Computed values

| formula | space group | method | result |
|---|---|---|---|
| Mg3IrO6 | R-3 | r2SCAN meta-GGA | density 5.54 g/cm3; atomisation energy per atom 5.00 eV per atom |
| Be2As2O7 | P1 | r2SCAN+rVV10 | calculated energy band gap 4.53 eV |
| ζ-V4C3 | - | r2SCAN meta-GGA | net magnetic moment μ 0.00 Bohr magnetons per atom |
| YScSi2 | Amm2 | r2SCAN meta-GGA | net magnetic moment μ 0.00 Bohr magnetons per atom |
| NaLi2Cl3 | Pnnm | r2SCAN meta-GGA | net magnetic moment μ 0.00 Bohr magnetons per atom |
| CaAlBO4 | I-4 | DFT (PBE) | formation energy per atom -2.73 eV per atom |
| NaCa3TaN4 | P-1 | DFT (PBE) | density 4.31 g/cm3; atomisation energy per atom 5.02 eV per atom |
| AlMoO4 | Cmmm | r2SCAN+U | formation energy per atom -2.55 eV per atom |